DFT results

cyclic surface species cyclo[CH2CH2CH2CH2CH2] on the mixed aluminum/ruthenium-terminated RuAl(110) face by r2SCAN+rVV10//rev-vdW-DF2 (remark: the same calculation in rev-vdW-DF2 missed its lab check on binding energies; the slab's lower magnetic state isn't used) → Gibbs adsorption energy within the harmonic approximation at 200 °C and 10 Pa 0.37 eV, Gibbs adsorption energy within the harmonic approximation at 300 °C and 10 Pa 0.62 eV, Gibbs adsorption energy within the harmonic approximation at 400 °C and 10 Pa 0.86 eV